[r²SCAN+rVV10] α-cristobalite SiO2(101) surface with 4.9 single silanol groups per nm², band of the torsion of OH bonded to Hf (mixed with the skeletal bend at Hf bonded to Cl and four O; the lower in wavenumber of 2 such; one mode per cell) at the reacting site before the step O-HfCl(OH)2* + H2O → O-Hf(OH)3* + HCl (earlier: HfCl4 binds at O-H and loses Cl as HCl, then H2O replaces the grafted group's Cl with OH, releasing HCl (twice)), cell covering 1.6 square nanometres (remark: not checked against measurements; less sure, as it couples to atoms that were held): infrared intensity I⊥ (per cell, field perpendicular to the surface plane) = 44 km/mol